Simulation summary

| formula | symmetry | functional | incompressibility [GPa] |
|---|---|---|---|
| Ag2SbTe3 | Immm | r2SCAN+rVV10 | 62 |
| AgMnSe2 | R3m, No. 160 | r²SCAN | 63 |
| Sr2LaNbO6 | P21/c | r²SCAN | 132 |
| CoSbSe | Pmn21, No. 31 | r²SCAN | 110 |
| CaPt3P | P4/nmm, No. 129 | r²SCAN | 154 |
| Li2IrIn | F-43m, No. 216 | r²SCAN | 91 |
| C10H11MnO3 | P21/m | r2SCAN+rVV10 | 12 |
| Sc3AuGa5 | P-62m, No. 189 | r²SCAN | 102 |
| AgSn2As3 | Cc | r2SCAN+rVV10 | 59 |
| LaZnSn | P63/mmc, No. 194 | r²SCAN | 64 |
| V6CS2 | C2/m | r²SCAN | 213 |
| YPt2In | P63/mmc, No. 194 | r²SCAN | 135 |
| ScZr2Fe | Immm, No. 71 | r²SCAN | 90 |
| Na3BeAlSi2O8 | P21212, No. 18 | r²SCAN | 80 |
| Sr2Pb3O8 | C2/m, No. 12 | r²SCAN | 94 |
| Sc2Zn16Ge | R3m, No. 160 | r²SCAN | 95 |